Mo(OH)Cl<sub>4</sub> on Mo(111) by rev-vdW-DF2 (remark: some starts fell apart, so it may be short-lived) → shortest Mo(adsorbate)–Mo(surface) bond length 2.86 angstrom, d<sub>min</sub>(Cl–Mo), adsorbate Cl to surface Mo 2.47 angstrom, d<sub>min</sub>(O–Mo), adsorbate O to surface Mo 1.99 angstrom, max. Mo-Cl bond length (adsorbate) 2.63 angstrom, Mo-O bond length of the adsorbed species 2.10 angstrom, O-H bond length of the adsorbed species 0.98 angstrom
Mo((CH3)3CN)2(NH3) adsorbed on Mo/N-terminated β-Mo2N(001) by rev-vdW-DF2 (remark: the program warned about an electronic state) → shortest Mo(adsorbate)–Mo(surface) bond length 2.52 angstrom, d<sub>min</sub>(N–Mo), adsorbate N to surface Mo 2.04 angstrom, d(C–C) in the adsorbate 1.54 angstrom, max. Mo-N bond length (adsorbate) 2.32 angstrom, C-N bond length of the adsorbed species 1.46 angstrom